With r²SCAN + SOC, we obtain for benitoite-type BaTiGe3O9 a hole-band spin splitting of 7 meV and a spin splitting ΔCB of 0.00 meV. Calculations on Sr3YIrO6 (R-3c) with r²SCAN + SOC yield a hole-band spin splitting of 0.00 meV, a valence-band linear Rashba/Dresselhaus spin-splitting coefficient of 0.00 eV Å, a spin splitting ΔCB of 0.00 meV and a conduction-band spin-splitting coefficient α of 0.00 eV Å. With r²SCAN + SOC, we obtain for C16H11Cl3O5 (P-1) a hole-band spin splitting of 0.00 meV, a valence-band linear Rashba/Dresselhaus spin-splitting coefficient of 0.00 eV Å, a spin splitting ΔCB of 0.00 meV and a conduction-band spin-splitting coefficient α of 0.00 eV Å. Calculations on TlGaCr2O8 (P-3m1) with r²SCAN + SOC yield a hole-band spin splitting of 0.00 meV, a valence-band linear Rashba/Dresselhaus spin-splitting coefficient of 0.00 eV Å, a spin splitting ΔCB of 0.00 meV and a conduction-band spin-splitting coefficient α of 0.00 eV Å. With r²SCAN + SOC, we obtain for K2Ga2Sb2O7 (P-3m1) a hole-band spin splitting of 0.00 meV, a valence-band linear Rashba/Dresselhaus spin-splitting coefficient of 0.00 eV Å, a spin splitting ΔCB of 0.00 meV and a conduction-band spin-splitting coefficient α of 0.00 eV Å. With r²SCAN + SOC, we obtain for Li2SrSnS4 (I-42m) a hole-band spin splitting of 0.00 meV and a spin splitting ΔCB of 0.00 meV. With r²SCAN + SOC, we obtain for CsLiHfS3 (Cmcm) a hole-band spin splitting of 0.00 meV, a valence-band linear Rashba/Dresselhaus spin-splitting coefficient of 0.00 eV Å, a spin splitting ΔCB of 0.00 meV and a conduction-band spin-splitting coefficient α of 0.00 eV Å. With r²SCAN + SOC, we obtain for Cs2Cu2CdBr6 (C2/m) a hole-band spin splitting of 0.00 meV, a valence-band linear Rashba/Dresselhaus spin-splitting coefficient of 0.00 eV Å, a spin splitting ΔCB of 0.00 meV and a conduction-band spin-splitting coefficient α of 0.00 eV Å. Calculations on Rb5CuP2 (P6_3/mmc) with r²SCAN + SOC yield a hole-band spin splitting of 0.00 meV, a valence-band linear Rashba/Dresselhaus spin-splitting coefficient of 0.00 eV Å, a spin splitting ΔCB of 0.00 meV and a conduction-band spin-splitting coefficient α of 0.00 eV Å. With r²SCAN + SOC, we obtain for Cs2SnGeBr6 (Fm-3m) a hole-band spin splitting of 0.00 meV, a valence-band linear Rashba/Dresselhaus spin-splitting coefficient of 0.00 eV Å, a conduction-band split-off energy of 0.36 eV, a spin splitting ΔCB of 0.00 meV and a conduction-band spin-splitting coefficient α of 0.00 eV Å. Calculations on La10Se19 (P4_2/n) with r²SCAN + SOC yield a hole-band spin splitting of 0.00 meV, a valence-band linear Rashba/Dresselhaus spin-splitting coefficient of 0.00 eV Å, a spin splitting ΔCB of 0.00 meV and a conduction-band spin-splitting coefficient α of 0.00 eV Å. Calculations on Ba4LaTiNb3O15 (P3m1) with r²SCAN + SOC yield a hole-band spin splitting of 0.00 meV, a spin splitting ΔCB of 9 meV and a conduction-band spin-splitting coefficient α of 0.14 eV Å. With r²SCAN + SOC, we obtain for Ba5SrO6 (C2/m) a hole-band spin splitting of 0.00 meV, a valence-band linear Rashba/Dresselhaus spin-splitting coefficient of 0.00 eV Å, a spin splitting ΔCB of 0.00 meV and a conduction-band spin-splitting coefficient α of 0.00 eV Å. Calculations on BaCe(AsO4)2 (P-3) with r²SCAN + SOC yield a hole-band spin splitting of 0.00 meV, a valence-band linear Rashba/Dresselhaus spin-splitting coefficient of 0.00 eV Å, a spin splitting ΔCB of 0.00 meV and a conduction-band spin-splitting coefficient α of 0.00 eV Å. Calculations on Na4WO2N2 (P-1) with r²SCAN + SOC yield a hole-band spin splitting of 0.00 meV, a valence-band linear Rashba/Dresselhaus spin-splitting coefficient of 0.00 eV Å, a spin splitting ΔCB of 0.00 meV and a conduction-band spin-splitting coefficient α of 0.00 eV Å. Calculations on C22H34O4 (P-1) with r²SCAN + SOC yield a hole-band spin splitting of 0.00 meV, a valence-band linear Rashba/Dresselhaus spin-splitting coefficient of 0.00 eV Å, a spin splitting ΔCB of 0.00 meV and a conduction-band spin-splitting coefficient α of 0.00 eV Å. With r²SCAN + SOC, we obtain for Rb2BaP2O6 (C2/m) a hole-band spin splitting of 0.00 meV, a valence-band linear Rashba/Dresselhaus spin-splitting coefficient of 0.00 eV Å, a spin splitting ΔCB of 0.00 meV and a conduction-band spin-splitting coefficient α of 0.00 eV Å. Calculations on CaC8O4F4·4H2O (P2_1/m) with r²SCAN + SOC yield a hole-band spin splitting of 0.00 meV, a valence-band linear Rashba/Dresselhaus spin-splitting coefficient of 0.00 eV Å, a spin splitting ΔCB of 0.00 meV and a conduction-band spin-splitting coefficient α of 0.00 eV Å. With r²SCAN + SOC, we obtain for LaAgTe2 (P21/c) a hole-band spin splitting of 0.00 meV, a valence-band linear Rashba/Dresselhaus spin-splitting coefficient of 0.00 eV Å, a spin splitting ΔCB of 0.00 meV and a conduction-band spin-splitting coefficient α of 0.00 eV Å. Calculations on AcGaHfO5 (C2/c) with r²SCAN + SOC yield a hole-band spin splitting of 0.00 meV, a valence-band linear Rashba/Dresselhaus spin-splitting coefficient of 0.00 eV Å, a spin splitting ΔCB of 0.00 meV and a conduction-band spin-splitting coefficient α of 0.00 eV Å. With r²SCAN + SOC, we obtain for Hg3HfS2Cl6 (P2_1/c) a hole-band spin splitting of 0.00 meV, a valence-band linear Rashba/Dresselhaus spin-splitting coefficient of 0.00 eV Å, a spin splitting ΔCB of 0.00 meV and a conduction-band spin-splitting coefficient α of 0.00 eV Å. With r²SCAN + SOC, we obtain for BaIn2Se4 (I422) a hole-band spin splitting of 0.00 meV, a valence-band linear Rashba/Dresselhaus spin-splitting coefficient of 0.11 eV Å and a spin splitting ΔCB of 14 meV. With r²SCAN + SOC, we obtain for HgC12N6H8Br2 (P-1) a hole-band spin splitting of 0.00 meV, a valence-band linear Rashba/Dresselhaus spin-splitting coefficient of 0.00 eV Å, a spin splitting ΔCB of 0.00 meV and a conduction-band spin-splitting coefficient α of 0.00 eV Å. With r²SCAN + SOC, we obtain for NaLa2PaS6 (R3) a hole-band spin splitting of 44 meV, a valence-band linear Rashba/Dresselhaus spin-splitting coefficient of 0.25 eV Å, a spin splitting ΔCB of 49 meV and a conduction-band spin-splitting coefficient α of 0.16 eV Å. With r²SCAN + SOC, we obtain for Sc6MoO12 (R-3) a hole-band spin splitting of 0.00 meV, a valence-band linear Rashba/Dresselhaus spin-splitting coefficient of 0.00 eV Å, a spin splitting ΔCB of 0.00 meV and a conduction-band spin-splitting coefficient α of 0.00 eV Å. With r²SCAN + SOC, we obtain for pyrochlore yttrium dititanate a hole-band spin splitting of 0.00 meV, a valence-band linear Rashba/Dresselhaus spin-splitting coefficient of 0.00 eV Å, a spin splitting ΔCB of 0.00 meV and a conduction-band spin-splitting coefficient α of 0.00 eV Å. Calculations on NaPbCuO4 (Imma) with r²SCAN + SOC yield a hole-band spin splitting of 0.00 meV, a valence-band linear Rashba/Dresselhaus spin-splitting coefficient of 0.00 eV Å, a spin splitting ΔCB of 0.00 meV and a conduction-band spin-splitting coefficient α of 0.00 eV Å. Calculations on Li3LaTe3 (R-3) with r²SCAN + SOC yield a hole-band spin splitting of 0.00 meV, a valence-band linear Rashba/Dresselhaus spin-splitting coefficient of 0.00 eV Å, a spin splitting ΔCB of 0.00 meV and a conduction-band spin-splitting coefficient α of 0.00 eV Å. With r²SCAN + SOC, we obtain for Zr2ON2 (P1) a hole-band spin splitting of 7 meV, a valence-band linear Rashba/Dresselhaus spin-splitting coefficient of 0.07 eV Å and a spin splitting ΔCB of 0.00 meV. Calculations on Ac2IF5 (Immm) with r²SCAN + SOC yield a hole-band spin splitting of 0.00 meV, a valence-band linear Rashba/Dresselhaus spin-splitting coefficient of 0.00 eV Å, a spin splitting ΔCB of 0.00 meV and a conduction-band spin-splitting coefficient α of 0.00 eV Å. Calculations on Li2BeCl4 (I-42m) with r²SCAN + SOC yield a hole-band spin splitting of 7 meV and a spin splitting ΔCB of 0.00 meV. Calculations on SrSnSe2 (P2_1/m) with r²SCAN + SOC yield a hole-band spin splitting of 0.00 meV, a valence-band linear Rashba/Dresselhaus spin-splitting coefficient of 0.00 eV Å, a spin splitting ΔCB of 0.00 meV and a conduction-band spin-splitting coefficient α of 0.00 eV Å.